We ran DFT-HSE06 on FrCu₂F₆ in I4₁/amd and found that its theoretical electronic band gap is 0.00 eV.
When Sr₃Sn₁₃ in Amm2 is calculated with DFT-r2SCAN, the theoretical electronic band gap is 0.00 eV.